First-principles data

| formula | case | theory | remark | result |
|---|---|---|---|---|
| free-standing (-111) slab of monoclinic (P21/c) ZrO2 with 3 cation layers | lateral cell dimensions optimized, as-cut areas used, no adsorbates | PBEsol on r2SCAN+rVV10 geometries | not checked against measurements | specific surface energy (mean of both faces) 1.02 J/m²; E_rel (reference: bulk monoclinic P21/c) 470.0 meV per cation; size of the vacuum-level shift from one face to the other 0.00 eV |
| a free-standing (100) film of 6 cation layers cut from non-polar orthorhombic (Pbcn) Hf0.5Zr0.5O2 | indexed on a 4.9 × 5.7 × 5.2 Å cell, Hf and Zr in alternate planes, with 1 H2O taken up on each face per 30 Å² cell | r2SCAN+rVV10 | this method missed its lab check | specific surface energy (mean of both faces, relative to the crystal and free H2O at 0 K) 1.06 J/m²; average adsorption energy E_ads per H2O molecule, referenced to the clean slab (negative if favourable) -2.222 eV |
| Pca2_1 HfO2 (101) slab in vacuum (12 cation layers) | P along c, 1 F⁻ adsorbed on the P+ surface and 1 F substituting for O on the P− surface per 36 Å² | LDA on r2SCAN+rVV10 geometries | not checked against measurements | specific surface energy (mean of both faces, relative to the crystal and free HF and H2O at 0 K) 1.27 J/m²; relative energy ΔE with the bulk m-phase (P21/c) and isolated HF and H2O at 0 K as reference states 289.4 meV per cation; ΔE_bulk of the parent phase relative to the m-phase (P21/c) 48.6 meV per cation; surface charge-pair formation energy E_f with respect to the clean film (per pair, HF in, H2O out, favorable if negative) -4.950 eV; vacuum level offset ΔE_vac (positive polar face minus negative polar face) -0.42 eV |